Computed values

Within the study of doping limits (r2SCAN, against HSE06's band edges), Sn2GeO6 (Pbcn) is found to have a p-type doping limit above the VBM of 1.40 eV and an n-type doping limit below the CBM of -1.93 eV.
La7BiO12 (Pa-3) was studied in r2SCAN+rVV10, where its E_f equals -3.41 eV atom⁻¹.
Within r2SCAN+U, Na15W4O20 (P-1) is found to have a modulus of elasticity in shear of 42 GPa and a Young's modulus E of 102 GPa.
CsPaAs2 (R-3m) (elements: metals) was studied in r2SCAN+rVV10, where its energy cost of the most favourable interchange of two atoms of different species equals 5.88 eV.